We ran DFT (r2SCAN) on Pt5Zn4In (P4/mmm) and found that its optical reflectivity R at 450 nm is 44 %, its optical reflectivity R at 550 nm is 53 %, its optical reflectivity R at 633 nm is 59 % and its optical reflectivity R at 650 nm is 60 %.
When SrMgRhGe2 (I-4m2) is calculated with DFT (r2SCAN), the optical reflectivity R at 450 nm is 46 %, the optical reflectivity R at 550 nm is 40 %, the optical reflectivity R at 633 nm is 36 % and the optical reflectivity R at 650 nm is 37 %.
When Cu3AgZn2 (C2/m) is calculated with DFT (r2SCAN), the optical reflectivity R at 450 nm is 48 %, the optical reflectivity R at 550 nm is 76 %, the optical reflectivity R at 633 nm is 93 % and the optical reflectivity R at 650 nm is 94 %.
When CoPaON (P4/mmm) is calculated with DFT (r2SCAN), the optical reflectivity R at 450 nm is 33 %, the optical reflectivity R at 550 nm is 35 %, the optical reflectivity R at 633 nm is 30 % and the optical reflectivity R at 650 nm is 30 %.
We ran DFT (r2SCAN) on Ti2NbGe (P4/mmm) and found that its optical reflectivity R at 450 nm is 52 %, its optical reflectivity R at 550 nm is 57 %, its optical reflectivity R at 633 nm is 57 % and its optical reflectivity R at 650 nm is 57 %.
We ran DFT (r2SCAN) on Ag6Au5Zn (C2/m) and found that its optical reflectivity R at 450 nm is 47 %, its optical reflectivity R at 550 nm is 90 %, its optical reflectivity R at 633 nm is 93 % and its optical reflectivity R at 650 nm is 93 %.
When Au2CuGe (P4/mmm) is calculated with DFT (r2SCAN), the optical reflectivity R at 450 nm is 58 %, the optical reflectivity R at 550 nm is 64 %, the optical reflectivity R at 633 nm is 66 % and the optical reflectivity R at 650 nm is 67 %.
When NdGa6 (P4/nbm) is calculated with DFT (r2SCAN), the optical reflectivity R at 450 nm is 63 %, the optical reflectivity R at 550 nm is 62 %, the optical reflectivity R at 633 nm is 64 % and the optical reflectivity R at 650 nm is 64 %.